Within WC, the (111) surface plane of antifluorite potassium polonide (14.3 Å slab) is found to have an E<sub>vac</sub> − E<sub>VBM</sub> of 3.50 eV.

Within PBEsol, the (100) surface plane of ZrNbNO<sub>3</sub> [P2<sub>1</sub>] (5.0 Å slab) is found to have an E<sub>vac</sub> − E<sub>VBM</sub> of 6.94 eV.

The (11-20) surface plane of MgPb<sub>2</sub>SSe<sub>2</sub> [P3m1] (10.2 Å slab) was studied in vdW-DF2, where its E<sub>vac</sub> − E<sub>VBM</sub> equals 4.95 eV.

A two-dimensional (2D) nanosheet of Sn<sub>2</sub>S<sub>3</sub>Te was studied in PBEsol, where its E<sub>vac</sub> − E<sub>VBM</sub> equals 5.91 eV.

Within LDA, a neutral bromine monovacancy in a sheet of H<sub>3</sub>OBr (simulation box of 35 atoms) (remark: doubtful) is found to have an E<sub>vac</sub> − E<sub>VBM</sub> of 4.26 eV.

The (100) surface plane of NaAg<sub>2</sub>Cl<sub>3</sub> [I4/mmm] (3.9 Å slab) was studied in HISS, where its E<sub>vac</sub> − E<sub>VBM</sub> equals 7.36 eV.

The (100) surface of Cs2NiCl5 [I4mm] (18.0 Å film) was studied in r2SCAN, where its E<sub>vac</sub> − E<sub>VBM</sub> equals 6.70 eV.

The (001) surface of MgRuO4 [P2/c] (5.0 Å film) was studied in r2SCAN, where its E<sub>vac</sub> − E<sub>VBM</sub> equals 5.84 eV.

Within PBEsol, the (11-20) surface plane of LaAgSeTe [R-3m] (11.8 Å slab) is found to have an E<sub>vac</sub> − E<sub>VBM</sub> of 4.54 eV.

Within r2SCAN, the (010) surface plane of BiAs<sub>3</sub>Se<sub>6</sub> [P2<sub>1</sub>/m] (7.7 Å slab) is found to have an E<sub>vac</sub> − E<sub>VBM</sub> of 5.44 eV.

Within r2SCAN, the (100) surface plane of melilite-type Ba<sub>2</sub>CuGe<sub>2</sub>O<sub>7</sub> (12.7 Å slab) is found to have an E<sub>vac</sub> − E<sub>VBM</sub> of 4.12 eV.

The (110) surface plane of SrYAgSSe<sub>2</sub> [Cmcm] (3.9 Å slab) was studied in HSE03, where its E<sub>vac</sub> − E<sub>VBM</sub> equals 5.10 eV.